Computed values

Crystal	Symmetry	System	Theory	Theoretical Eg after Li filling [eV]
Mn3CrO8	C2/m	-	r2SCAN+U	0.42
MnO2	C2/m	element: Li	r2SCAN+U	1.12
MgV2O4	I4_1/a	element: Li	r2SCAN+U	0.36
Cu(AsF6)F	Imma	-	r2SCAN	0.28
SrMn(PO4)2	P-3	element: Li	r2SCAN+U	4.85
MoO(PO4)	Cc	-	r2SCAN+U	0.81
MnCr5O16	P21/c	element: Li	r2SCAN	0.88
Cu2MgO4	C2/c	element: Li	r2SCAN	0.00
Y2Cr3O12	R32	element: Li	r2SCAN+U	0.83
VO(AsO4)	P1	element: Li	r2SCAN+U	0.63